First-principles data

DFT (r2SCAN) gives the La2Ni2AsP (11-20) surface in P-6m2 (6.1 Å thick) a surface energy of 1.33 J/m².
DFT-PBEsol gives Ca4Sn2N in I41/amd an energy of formation of -0.82 eV per atom.
DFT (r2SCAN) gives the CaZnGe (10-10) surface in P-62m (17.9 Å thick) a density of states within about 0.2 eV of the Fermi level of 0.171 states/eV per atom.
hybrid DFT (HSE06) predicts that Cd6S5Se in P31m has a theoretical widest gap near the Fermi level of 2.144 eV and a theoretical gap between filled and empty levels of 2.144 eV.
WC predicts that CdO in Fm-3m has a density of states within about 0.4 eV of the Fermi level of 0.309 states/eV per atom.
HSE12 gives the (100) surface of SmNi2Ge2 in I4/mmm (4.1 Å film) (remark: doubtful: the result may have an error that comes from the set-up or the analysis) a largest spin moment on one atom of 5.833 μB.
r2SCAN+SOC gives the V7Sn (100) surface in I4/mmm (4.3 Å thick) (remark: doubtful: it includes the strain energy of another functional's geometry) a surface energy of 2.21 J/m².
DFT (r2SCAN) gives the (100) surface of NiTa2O6 in P42/mnm (7.1 Å film) a largest spin moment on one atom of 1.686 μB.